First-principles data

[HSE06] alpha-aluminium oxide in R-3c, no. 167, aluminum self-interstitial, spin state with total moment 0 μB for defect charge +3 and 1 μB for defect charge +2 (remark: one charge is never the lowest (negative U); from an extrapolated curve; such barriers missed their lab check, and real ones can be far lower): Marcus barrier height for electron trapping at the defect with charge +3 = 0.22 eV, Marcus-theory energy barrier to hole capture, initial charge +2 = 1.59 eV
[r²SCAN] Si (silicon), zinc–zinc complex (Zn_Si–Zn_Si), spin state with total moment 2 μB for defect charge 0 and 1 μB for defect charge -1 (remark: the spin is unsure; a lower electronic state was found; such barriers missed their lab check, and real ones can be far lower): Marcus-theory energy barrier to hole capture, initial charge -1 = 0.15 eV
[HSE06] GaAs (gallium(III) arsenide), beryllium–vacancy complex (Be_Ga–V_As), magnetic moment 1 μB in charge state +1 and 0 μB in charge state 0, metastable configuration in charge states +1 and 0 (remark: one charge is never the lowest (negative U); one vibration describes it poorly; from an extrapolated curve; such barriers missed their lab check, and real ones can be far lower): Marcus-theory energy barrier to hole capture, initial charge 0 = 0.14 eV
[HISS] GaP (gallium(III) phosphide), gallium on the phosphorus site, spin state with total moment 2 μB for defect charge 0 and 1 μB for defect charge -1 (remark: the spin is unsure; the carrier changes its orbital on the way; such barriers missed their lab check, and real ones can be far lower): Marcus barrier height for electron trapping at the defect with charge 0 = 1.16 eV, Marcus-theory energy barrier to hole capture, initial charge -1 = 0.39 eV